DFT results

In₃Rh₄Pd₂Gd₃ (Imm2) was studied in DFT-PBEsol, where its average nearest-neighbor distance around Rh (CN = 8) equals 2.869 Å.